First-principles data

At the DFT (r2SCAN) level, ordered Sr0.5Ca0.5Cu5 (space group Pmmm) shows a copper 3d occupation number per atom of 9.8 and a copper 3d band centre (filled states only, Fermi level at zero) of -3.12 eV.

According to DFT (r2SCAN), NpO6Sr2Y (space group P2_1/c) has a magnitude of m_s(Np) with SOC of 1.68 Bohr magnetons.

At the DFT (r2SCAN) level, InIr5Mg6 (space group Cmmm) shows a DOS at the Fermi level (SOC included) of 0.31 per eV per atom.

According to r2SCAN+U, NaCoFeF6 (space group P-31c) has a nearest-neighbour Fe–F distance of 1.95 angstrom, a nearest-neighbour Co–F distance of 2.05 angstrom and a nearest-neighbour Na–F distance of 2.31 angstrom.